First-principles data

| crystal | symmetry | functional | enthalpy of formation [eV per atom] |
|---|---|---|---|
| Sr₂MgAg intermetallic | R3m, No. 160 | HSE | -0.11 |
| lithium indium zirconium selenide LiInZrSe₃ | P2₁/m, No. 11 | PET-OMat-S (machine-learned potential) | -1.05 |